Computed values

At the ωB97M-V//PBE0-D3(BJ) level, the gas-phase reaction WF4(OH)2 → WF4(OH) + OH (remark: not checked against measurements) shows a bond dissociation enthalpy at 298 K of 359.6 kJ/mol, a Gibbs energy of reaction at 298 K and 1 bar of 312 kJ/mol, a Gibbs energy of reaction at 500 K and 1 bar of 281 kJ/mol and a Gibbs energy of reaction at 700 K and 1 bar of 250 kJ/mol.